We ran r²SCAN on the (010) surface of BaCo2Ga5 [Immm] (17.2 Å film) and found that its electron work function is 3.76 eV.
When a (11-20) slab of hexagonal strontium platinum arsenide (SrPtAs) [P-6m2] (8.5 Å slab) is calculated with r2SCAN+SOC, the electron work function is 3.61 eV.